Simulation summary

Task: estimate the r2SCAN on HSE06 geometries result for Ag at an interstitial site in quartz (silicon(IV) oxide) [P3<sub>2</sub>21, trigonal] (defect charge 0, electron spin 1/2, point symmetry ~C2) (remark: this charge is never the stable one).
Answer: net spin on all the Ag atoms 0.34 electrons, net spin on all the O atoms 0.47 electrons and net spin on all the Si atoms 0.18 electrons

Task: estimate the r2SCAN+rVV10//rev-vdW-DF2 result for I adatom on Al/Rh-terminated RhAl(110) (remark: the same calculation in rev-vdW-DF2 missed its lab check on binding energies).
Answer: harmonic free energy of adsorption at 10 Pa (200 °C) -2.29 eV, harmonic free energy of adsorption at 10 Pa (300 °C) -2.08 eV and harmonic free energy of adsorption at 10 Pa (400 °C) -1.88 eV

Task: estimate the transition-state theory on HSE06-D3(BJ)//r2SCAN+rVV10 result for the reaction O-H* + MoO2Br2 → O-MoO2Br* + HBr on OH-terminated a-MoO<sub>3</sub> (4.1 OH/nm²) as a model for molybdenum native oxide (cell footprint 1.46 nm², gas pressure set to 10 Pa) (remark: r2SCAN+rVV10 missed its lab check on sticking probabilities; an upper limit; from a constrained structure, not a true saddle; one patch of a glass that a learned potential made; with estimated vibrations).
Answer: log10 of the net rate per site in s⁻¹, ignoring competing reactions (150 °C) -4.1, log10 of the net rate per site in s⁻¹, ignoring competing reactions (250 °C) -3.6, log10 of the net rate per site in s⁻¹, ignoring competing reactions (350 °C) -3.1 and log10 of the net rate per site in s⁻¹, ignoring competing reactions (450 °C) -2.8

Task: estimate the rev-vdW-DF2 result for ring fragment cyclo[CCHCHCHCHCH] adsorbed on the Al-terminated Al<sub>3</sub>Ti(110) facet.
Answer: net Bader charge on the adsorbate -0.89 e, work function change on adsorption (one adsorbate per 1.4 nm²) -0.40 eV and highest harmonic wavenumber of the adsorbate 3096 cm-1

Q: What does PBEsol on r2SCAN geometries give for vacancy-mediated migration of W in zirconium(III) nitride (ZrN) [Fm-3m, cubic] (replacing zirconium, with a zirconium-site vacancy as its partner) (remark: not checked against measurements; activation energies built on it missed their lab check)?
A: The migration barrier (in all three dimensions) is 4.15 eV and the top of the highest hop in which the guest moves (above the lowest guest-vacancy pair) is 4.15 eV.

Task: estimate the detailed balance with unit sticking on rev-vdW-DF2 result for the CH(CH<sub>3</sub>)CH<sub>2</sub>CH<sub>2</sub>CH<sub>2</sub>CH<sub>2</sub> ring adsorbed on Ru(0001) (remark: this method missed its lab check on binding energies).
Answer: log10 of the desorption rate constant in s⁻¹ (200 °C) 8.5, log10 of the desorption rate constant in s⁻¹ (300 °C) 9.9 and log10 of the desorption rate constant in s⁻¹ (400 °C) 10.9

Task: estimate the PBEsol on r2SCAN geometries result for As substituting for Nb at the (112) coherent twin boundary in columbium (Nb) [Im-3m, cubic] (after in-plane rigid-body translation from the ideal configuration) (remark: not checked against measurements; the reference site may not be converged).
Answer: segregation energy (on the site nearest the fault plane, negative if bound) -0.142 eV

Task: estimate the optB88-vdW//rev-vdW-DF2 result for HCOOH_ad on the rhodium (111) facet already bearing Cp ligands at a surface density of 1.9 nm⁻² (surface cell area 1.57 nm²) (remark: the same calculation in rev-vdW-DF2 missed its lab check on clean surfaces; an adsorbed state may be short-lived).
Answer: adsorption energy (negative if bound) -0.72 eV

Task: estimate the ωB97M-V/SMD//B3LYP-D4 result for Si–O bond cleavage in Si(OSiH<sub>3</sub>)(OH)<sub>2</sub>-OSiH<sub>3</sub> (a cluster model of SiO<sub>2</sub>) by NH<sub>3</sub> in aqueous solution (1 M etchant, 3 more waters treated explicitly, associative channel, distinct from the lowest-lying path found) (remark: this method missed its lab check).
Answer: Gibbs energy barrier at 25 °C (largest rise from the reactants or any minimum reached first) 124.6 kJ/mol

Task: estimate the r2SCAN+rVV10 result for a surface Mo atom (bonded to H and 10 Mo, and to C of the adsorbate; level with the adsorbate-free surface's top heavy atom) beside the adsorbed product of the step OMe* → H2C=O* + H* (earlier: OMe is adsorbed alone) on bare Mo(110) (coverage 0.89 per nm²) (remark: the product may have lower forms).
Answer: bond length Mo-H 2.07 Å, shortest bond length Mo-Mo 2.64 Å, longest bond length Mo-Mo 3.28 Å and bond length Mo-C (to the adsorbate) 2.27 Å

Q: What does PBEsol on r2SCAN+rVV10 geometries give for a Pca2_1 HfO<sub>2</sub>(111) ferroelectric capacitor with V-terminated VN(111) electrodes under short-circuit boundary conditions (thickness: 6 cation planes, electrodes: VN (B1) strained to the film, model: abrupt single-domain, P reference: cubic fluorite) (remark: the same calculation in HSE06 missed its lab check; the electrode is strained by up to 7.3%; an electrode reconstructed)?
A: The electron barrier (interface that the polarization points away from) is 1.17 eV, the electron barrier (interface that the polarization points toward) is 1.32 eV, the hole barrier (interface that the polarization points away from) is 3.20 eV and the hole barrier (interface that the polarization points toward) is 3.06 eV.

Task: estimate the B2GP-PLYP-D3(BJ)//ωB97X-D3(BJ) result for the gas-phase dissociative ionization e⁻ + BCl(NH2) → B(NH2)⁺ + Cl + 2 e⁻ (remark: not checked against measurements).
Answer: thermochemical threshold energy at 0 K 12.61 eV

Task: estimate the HSE06 result for a Si dangling bond (three Si back bonds) near the interface of Hf<sub>0.5</sub>Zr<sub>0.5</sub>O<sub>2</sub>/SiO<sub>2</sub>/Si(001) (0.7 Å deep in Si, interface 4, bottom Si(001)/SiO<sub>2</sub> interface) (remark: one site in one model; this method failed its lab check).
Answer: effective correlation energy U (charge 0) 0.86 eV

Task: estimate the transition-state theory on rev-vdW-DF2//r2SCAN+rVV10 result for the reaction MoOCl4 → MoOCl3* + Cl* at a full inhibitor layer of aniline (bound by aniline → C6H6N* + ½ H2; 2.0 per nm²) on bare tungsten(110) (cell footprint 1.48 nm², gas pressure set to 10 Pa) (remark: not checked against measurements; the product can fall back, so it assumes a further step that takes 1 s; with estimated vibrations).
Answer: log10 of the net rate per site in s⁻¹, ignoring competing reactions (250 °C) -2.7, log10 of the net rate per site in s⁻¹, ignoring competing reactions (400 °C) -2.1 and log10 of the net rate per site in s⁻¹, ignoring competing reactions (550 °C) -1.7

Q: What does PBE0-D3(BJ)//ωB97X-D3(BJ) give for the gas-phase reaction Si(CH3)3(NHSi(CH3)3) + cyclo[NHSiH2NHSiH2] → Si(CH3)3(cyclo[NSiH2NHSiH2]) + Si(CH3)3(NH2) (second reactant: a molecular model of a silazane ring of two Si; surface modeled: silicon nitride) (remark: not checked against measurements; a structure keeps a stray imaginary mode)?
A: The activation enthalpy at 298 K (from separated reactants, singlet path) is 128.3 kJ/mol.

Task: estimate the r2SCAN+rVV10 on r2SCAN geometries result for an extra Al atom in densified amorphous SiO<sub>2</sub> (charge state +1, averaged over cells) (remark: not checked against measurements; the glass is a bond-switching model).
Answer: barrier to migrate 10 Å from its lowest site 2.54 eV

Task: estimate the HSE06 result for the F dopant at the O site of amorphous Ga-Zn-O with cation ratio Ga:Zn = 1:5 (replacing O that was bonded to Zn at 1.89, 1.94, 1.96 and 2.19 Å, Fermi energy at the conduction band edge, with respect to ½F<sub>2</sub> and ½O<sub>2</sub>) (remark: a learned potential made the glass; not checked against measurements; one site in one model; the ion has left its site, so it's more like an interstitial near a neutral vacancy).
Answer: formation energy (charge -1) -0.43 eV

Q: What does HSE06 on r2SCAN geometries give for a Ga atom (neighbours O at 1.86, 1.87 and 1.87 Å; H at 1.53 Å; nearest metal Ga at 2.95 Å; 1.53 Å from the defect) at an O vacancy holding one H (charge 0; as H on metal; the missing O was bonded to 3 Ga; nearest metals Ga at 1.8 Å, Ga at 2.0 Å, Ga at 2.1 Å, Ga at 3.2 Å and Ga at 3.4 Å) in amorphous-phase Ga<sub>2</sub>O<sub>3</sub> (remark: not checked against measurements; a learned potential made the glass; this method's Ga and In couplings were 30 to 70% too small in two measured radicals; the isotropic part lacks core polarization; this form is never the stable one in HSE06)?
A: The isotropic ⁶⁹Ga hyperfine coupling is 214 MHz, the principal ⁶⁹Ga hyperfine value (smallest in size) is 202 MHz, the principal ⁶⁹Ga hyperfine value (middle in size) is 203 MHz and the principal ⁶⁹Ga hyperfine value (largest in size) is 236 MHz.

Task: estimate the optB88-vdW//r2SCAN+rVV10 result for the reaction C5H4N* + H2 → pyridine + H* at a full inhibitor layer of pyridine (bound by pyridine → C5H4N* + ½ H2; 4.7 per nm²) on bare copper(111) (1.48 nm² supercell) (remark: r2SCAN+rVV10 missed its lab check on layers' densities and losses).
Answer: transition-state energy (relative to the separated reactants) 0.93 eV, largest barrier from a minimum on the path itself 0.80 eV, reaction energy (from the separated reactants to the adsorbed products) -0.70 eV, reaction energy (from the separated reactants to the separated products) 0.01 eV and desorption energy of the gaseous product 0.71 eV

Task: estimate the PBE0-D3(BJ) result for the gas-phase reaction BCl2(OiPr) → BHCl2 + Me2CO (remark: not checked against measurements).
Answer: activation enthalpy at 298 K (one step) 202.2 kJ/mol and activation entropy at 298 K and 1 bar (one step) 3 J/(mol K)

Q: What does r2SCAN give for an O atom (bonded to 1 In, 1 Ga and 1 Zn; 2.94 Å from the defect) at interstitial H (charge -1; as H on metal; nearest metals In at 1.9 Å, In at 2.0 Å, Zn at 3.3 Å, Zn at 3.3 Å and Ga at 3.3 Å) in amorphous InGaZnO4 (remark: such values missed their lab check; a learned potential made the glass; usually not the lowest form at this charge; the sign means little, as η is near 1)?
A: The quadrupole coupling C_Q of ¹⁷O is 3.92 MHz and the field-gradient asymmetry η is 0.93.

Task: estimate the RPBE on r2SCAN+rVV10 geometries result for the Hf(0001)/w-GaN(0001)/Hf(0001) junction in short circuit (8 cation planes thick, hcp Hf strained to fit the film, single domain) (remark: the same calculation in r2SCAN+rVV10 missed its lab check; an interface reacted; includes any change in the interface's bonding).
Answer: change in the electron barrier on polarization switching (pointing away from the electrode minus toward it) -1.16 eV

Task: estimate the LC-ωPBE-D3(BJ)/SMD//B3LYP-D4 result for the transformation of HF plus SiH(GeH<sub>3</sub>)<sub>2</sub>(SiH<sub>3</sub>) into SiF(GeH<sub>3</sub>)<sub>2</sub>(SiH<sub>3</sub>) plus H<sub>2</sub> under aqueous conditions (undissociated species, c = 1 mol/L, pure H2O as implicit solvent only) (remark: checked against only a few measurements; the continuum hydrates HF too weakly).
Answer: Gibbs energy of reaction at 25 °C -63.5 kJ/mol

Task: estimate the scalar-relativistic PBE0 result for the Bi + Bi system (two neutral atoms in free space) (most stable electronic state found, E = 0 for the dissociated atoms) (remark: not checked against measurements; lacks spin-orbit coupling, which matters here).
Answer: interaction energy (1.2 Å apart) 193.4 eV, interaction energy (1.3 Å apart) 126.5 eV, interaction energy (1.4 Å apart) 83.32 eV, interaction energy (1.5 Å apart) 55.06 eV, interaction energy (1.6 Å apart) 36.24 eV and interaction energy (1.8 Å apart) 14.81 eV

Task: estimate the PBE0-D3(BJ) result for the gas-phase reaction Rh(acac)(cod) + NH3 → Rh(NH2)(cod) + Hacac (acac: acetylacetonato, cod: 1,5-cyclooctadiene) (remark: not checked against measurements).
Answer: reaction enthalpy at 298 K 169.1 kJ/mol and reaction entropy at 298 K and 1 bar 61 J/(mol K)

Task: estimate the r2SCAN-D4/SMD//B3LYP-D4 result for the aqueous-phase reaction of F⁻ with SiH<sub>2</sub>(OH)-SiH<sub>3</sub> (Si cluster model) that breaks the Si-Si bond (1 M etchant, 3 more waters treated explicitly, associative channel) (remark: this method missed its lab check).
Answer: Gibbs energy of the reactant complex relative to the separated reactants (25 °C) 14.8 kJ/mol, Gibbs energy of the first transition state relative to the separated reactants (Si-F forms, 25 °C) 45.3 kJ/mol, Gibbs energy of the first intermediate relative to the separated reactants (adduct, 25 °C) 30.2 kJ/mol, Gibbs energy of the second transition state relative to the separated reactants (Si-Si breaks, 25 °C) 47.5 kJ/mol, Gibbs energy of the second intermediate relative to the separated reactants (with the bond broken and a new group on the center, 25 °C) 40.2 kJ/mol and Gibbs energy of the product complex relative to the separated reactants (25 °C) -69.1 kJ/mol

Q: What does rev-vdW-DF2 give for the reaction CH* → C* + H* on Mo/N-terminated β-Mo2N(001) (remark: this method missed its lab check)?
A: The activation barrier from the adsorbed reactant is 0.51 eV.

Task: estimate the PBEsol result for the band of the bend of SiH bonded to three Si (8 modes per cell) at the reacting site before the step Si-H* + RuCp2 → Si-Ru(C5H5)* + CpH on H/Si(100)-(2×1) at 1 ML coverage (one H on each dimerized Si) (cell area 1.2 nm²).
Answer: harmonic wavenumber (intensity-weighted mean) 581 cm-1

Task: estimate the r2SCAN result for an O atom (bonded to 2 In and 2 Zn; 3.74 Å from the defect) at an O vacancy (charge 0; the missing O was bonded to 3 In; nearest metals In at 1.7 Å, In at 1.9 Å, In at 2.3 Å, In at 3.1 Å and Ga at 3.3 Å) in amorphous indium gallium zinc oxide with an atomic ratio of In:Ga:Zn = 2:1:1 (remark: not checked against measurements; a learned potential made the glass; with the core hole its sign may differ).
Answer: initial-state O 1s binding-energy shift (relative to its element's mean in the defect-free film) 0.38 eV and initial-state O 1s binding-energy shift (relative to the same atom without the defect) -0.16 eV

Task: estimate the r2SCAN+rVV10 result for a C atom (in C13H17HfO; bonded to 3 C and Hf; one of 2 alike) of the adsorbed product of the step O-H* + Hf(MeCp)2Me(OMe) → O-Hf(MeCp)2(OMe)* + CH4 on hydroxylated (-111) face of monoclinic-phase HfO<sub>2</sub> bearing 2.3 terminal and 2.3 bridging OH groups per square nanometer (coverage 0.76 × 10¹⁴ cm⁻²) (remark: the product may have lower forms).
Answer: shortest bond length C-C 1.41 Å, longest bond length C-C 1.49 Å, bond length C-Hf 2.63 Å and height above the adsorbate-free surface's top heavy atom 2.5 Å

Task: estimate the dielectric-dependent range-separated hybrid r2SCAN result for Se-site Sb in free-standing 2H-MoSe<sub>2</sub> single layer (remark: such values missed their lab check).
Answer: transition level above valence band (+1/0) 0.21 eV, transition level below conduction band (+1/0) 2.23 eV, transition level relative to the vacuum level (+1/0) -5.78 eV, transition level above valence band (0/-1) 1.00 eV, transition level below conduction band (0/-1) 1.44 eV and transition level relative to the vacuum level (0/-1) -4.99 eV

Q: What does B2GP-PLYP-D3(BJ)//ωB97X-D3(BJ) give for gaseous Mo(allyl) (name: (allyl)molybdenum) (remark: not checked against measurements; a ground state's spin is unsure)?
A: The adiabatic electron affinity is 0.56 eV and the anion vertical detachment energy is 0.54 eV.